DFT results

MACE-MPA-0 (machine-learned potential) gives a CrAl2(001) slab in I4_1/amd (11.5 Å thick layer) a surface energy of 1.48 J/m². PBEsol+U gives CuFeCl3Br in P1 a largest spin moment on one atom of 4.082 μB. HSE06+D3 gives Li2Y2IBr7 in Cm a computed band gap of 3.74 eV. PBEsol gives a Co3Pt3Ni2(100) slab in Immm (3.6 Å thick layer) a mean distance to the nearest neighbour of 2.440 Å, a distance between the film's outermost nuclei of 2.484 Å and a shortest distance between two atoms of 2.400 Å.